hydroxyl-covered monoclinic HfO2(-111) with OH densities of 2.3 nm⁻² (terminal) and 2.3 nm⁻² (bridging), O atom (in CH3O3S; bonded to S; accepting an H bond from O) of the adsorbed product of the step OH* + MeSO3H → O3SMe* + H2O, surface concentration Γ = 0.76 nm⁻² | r²SCAN+rVV10 (remark: the product may have lower forms) | length of the O–S bond 1.45 Å | H-to-acceptor distance in the hydrogen bond received from oxygen 2.03 Å | z coordinate relative to the highest non-hydrogen atom of the slab without adsorbate 1.2 Å
Si(100)-(2×1):Cl with Cl–Si–Si–Cl dimers, O atom (in O2S; bonded to S) of reacted SO2 (inserted into a surface Si-Si bond), surface concentration Γ = 0.85 nm⁻² | r²SCAN+rVV10 (remark: other products may be lower) | length of the O–S bond 1.48 Å | z coordinate relative to the highest non-hydrogen atom of the slab without adsorbate -0.2 Å
alpha-quartz SiO2 in P3221, S on O's site next to interstitial O, charge +1, C1 symmetry | PBEsol at r²SCAN's lattice | d(O–S) at the defect 1.597 Å